First-principles data

monoclinic WMoS2Se2 [Cm, monoclinic] was studied in PBE+D3(BJ), where its min. W–1NN distance equals 2.394 Å and its longest W–neighbour distance in the first coordination sphere equals 2.533 Å.
Within PBEsol, ZrTaWSi6 [P2] is found to have a min. W–1NN distance of 2.565 Å and a longest W–neighbour distance in the first coordination sphere of 2.822 Å.
Within PBE+D3(BJ), monoclinic NbW3S7Se [Cm, monoclinic] is found to have a min. W–1NN distance of 2.406 Å and a longest W–neighbour distance in the first coordination sphere of 2.540 Å.
NbW3S8 [Cm] was studied in r2SCAN+D3(BJ), where its min. W–1NN distance equals 2.405 Å and its longest W–neighbour distance in the first coordination sphere equals 2.414 Å.
monoclinic W3Ag [P2/m, monoclinic] was studied in PBE, where its min. W–1NN distance equals 2.701 Å and its longest W–neighbour distance in the first coordination sphere equals 3.366 Å.
Within PBEsol, WTiNb2O8 [Pm] is found to have a min. W–1NN distance of 1.952 Å and a longest W–neighbour distance in the first coordination sphere of 2.046 Å.
Within PBE, monoclinic TaWMo2 [P2/m, monoclinic] is found to have a min. W–1NN distance of 2.756 Å and a longest W–neighbour distance in the first coordination sphere of 2.786 Å.
monoclinic LiInW2O8 [C2/c, monoclinic] was studied in PBEsol, where its min. W–1NN distance equals 1.796 Å and its longest W–neighbour distance in the first coordination sphere equals 2.167 Å.
WMo3N4 [P2/m] was studied in PBEsol, where its min. W–1NN distance equals 2.155 Å and its longest W–neighbour distance in the first coordination sphere equals 2.156 Å.
trigonal TaW2SnSe3S5 [P3m1, trigonal] (biaxially strained by +2.4% in the (0001) plane, cell otherwise fixed) was studied in PBE+D3(BJ), where its min. W–1NN distance equals 2.454 Å and its longest W–neighbour distance in the first coordination sphere equals 2.568 Å.
Within PBE, monoclinic WMoN2 [C2/m, monoclinic] is found to have a min. W–1NN distance of 2.157 Å and a longest W–neighbour distance in the first coordination sphere of 2.196 Å.
Within PBE+D3(BJ), monoclinic W2Mo2S7Se [Pm, monoclinic] is found to have a min. W–1NN distance of 2.394 Å and a longest W–neighbour distance in the first coordination sphere of 2.528 Å.
tetragonal WMoO6 [P4mm, tetragonal] (under 3 GPa pressure) was studied in PBE (remark: doubtful), where its min. W–1NN distance equals 1.767 Å.
Within r2SCAN, monoclinic CuGaW2O8 [C2/c, monoclinic] is found to have a min. W–1NN distance of 1.811 Å and a longest W–neighbour distance in the first coordination sphere of 2.183 Å.
monoclinic HfWN [Cm, monoclinic] was studied in PBE, where its min. W–1NN distance equals 2.099 Å and its longest W–neighbour distance in the first coordination sphere equals 2.201 Å.
Within PBE, raspite (PbWO4) [P21/c] is found to have a min. W–1NN distance of 1.793 Å and a longest W–neighbour distance in the first coordination sphere of 2.260 Å.
Within r2SCAN+D3(BJ), monoclinic W2Nb2Se7Te [Pm, monoclinic] is found to have a min. W–1NN distance of 2.521 Å and a longest W–neighbour distance in the first coordination sphere of 2.727 Å.
Within r2SCAN, TaW6 [C2/m] is found to have a min. W–1NN distance of 2.732 Å and a longest W–neighbour distance in the first coordination sphere of 2.781 Å.
WMoN [P2/m] was studied in r2SCAN, where its min. W–1NN distance equals 2.140 Å and its longest W–neighbour distance in the first coordination sphere equals 2.153 Å.
monoclinic Cr2WMoN4 [Cm, monoclinic] was studied in PBE, where its min. W–1NN distance equals 2.075 Å and its longest W–neighbour distance in the first coordination sphere equals 2.148 Å.
monoclinic W3MoTe8 [Pm, monoclinic] was studied in PBE+D3(BJ), where its min. W–1NN distance equals 2.713 Å and its longest W–neighbour distance in the first coordination sphere equals 2.851 Å.
WMoS3Se [Cm] was studied in PBE+D3(BJ), where its min. W–1NN distance equals 2.394 Å and its longest W–neighbour distance in the first coordination sphere equals 2.527 Å.
Within r2SCAN, monoclinic W2Mo3 [C2/m, monoclinic] is found to have a min. W–1NN distance of 2.736 Å and a longest W–neighbour distance in the first coordination sphere of 2.742 Å.
Within PBE+D3(BJ), monoclinic WMoS2Te2 [Pm, monoclinic] is found to have a min. W–1NN distance of 2.388 Å and a longest W–neighbour distance in the first coordination sphere of 2.942 Å.
Within r2SCAN, hexagonal NbWCo4 [P-6m2, hexagonal] (+3.6% shear, axes [0001] and [1-100]) (remark: doubtful) is found to have a min. W–1NN distance of 2.650 Å.
monoclinic W4SSe6Te [Cm, monoclinic] was studied in r2SCAN+D3(BJ), where its min. W–1NN distance equals 2.406 Å and its longest W–neighbour distance in the first coordination sphere equals 2.706 Å.
Within PBEsol, monoclinic HfWO5 [Cm, monoclinic] is found to have a min. W–1NN distance of 1.782 Å and a longest W–neighbour distance in the first coordination sphere of 2.123 Å.
Within rev-vdW-DF2, monoclinic MoWTe4 [C2/m, monoclinic] is found to have a min. W–1NN distance of 2.733 Å and a longest W–neighbour distance in the first coordination sphere of 2.737 Å.
monoclinic SnWO5 [Pm, monoclinic] was studied in r2SCAN, where its min. W–1NN distance equals 1.794 Å and its longest W–neighbour distance in the first coordination sphere equals 2.051 Å.
W4Se5Te3 [Cm] was studied in PBE+D3(BJ), where its min. W–1NN distance equals 2.534 Å and its longest W–neighbour distance in the first coordination sphere equals 2.725 Å.
Within PBE, monoclinic W2As3 [C2/m, monoclinic] is found to have a min. W–1NN distance of 2.543 Å and a longest W–neighbour distance in the first coordination sphere of 2.889 Å.
Within PBEsol, monoclinic TaW2MoP4 [Cm, monoclinic] is found to have a min. W–1NN distance of 2.438 Å and a longest W–neighbour distance in the first coordination sphere of 2.474 Å.